{"compound": "β-Si3N4", "system": "Hf at the Si position, direction-averaged, defect charge -2, carrier-phonon scattering not included", "method": "r2SCAN + T-matrix and Boltzmann transport", "remark": "this method missed its lab check on dopants that give free carriers; the defect's scattering is probably a little low; this method makes the pure crystal's conductivity far too high", "lattice thermal conductivity at 300 K for a defect concentration of 1 × 10¹⁷ cm⁻³ [W/mK]": 203, "lattice thermal conductivity (LTC) with 1 × 10^18 defects/cm^3 at T = 300 K [W/mK]": 187, "300 K lattice thermal conductivity at a defect density of 1E19 cm-3 [W/mK]": 125, "phonon thermal conductivity at 300 K and a defect density of 1 × 10²⁰ cm⁻³ [W/mK]": 47.9}
{"compound": "β-SiC", "system": "Ca at the C position, charge state +2, off-center Ca, free-carrier scattering neglected, defect concentration 1×10²⁰ cm⁻³", "method": "r2SCAN + T-matrix and Boltzmann transport", "remark": "this method missed its lab check on dopants that give free carriers; may not be converged in the phonon mesh", "phonon thermal conductivity at 300 K with the defect's mass mismatch but unchanged force constants [W/mK]": 340}